First-principles data

1. the aqueous equilibrium [PO3(OH)]²⁻ ⇌ [PO4]³⁻ + H⁺: PBE0-D3(BJ)/SMD//B3LYP-D4 with 12 explicit outer waters (remark: the same calculation in ωB97M-V/SMD missed its lab check; the method's mean absolute error on like measurements is 2.2 log units) acid ionization constant (pK_a) at 25 °C 10.1
2. the aqueous equilibrium [Ce(H2O)9]⁴⁺ ⇌ [Ce(OH)(H2O)7]³⁺ + H2O + H⁺: ωB97M-V/SMD//B3LYP-D4 with 12 explicit outer waters (remark: this method missed its lab check; the method's mean absolute error on like measurements is 1.6 log units) acid ionization constant (pK_a) at 25 °C 0.6, ΔrG° at 25 °C 3.4 kJ mol⁻¹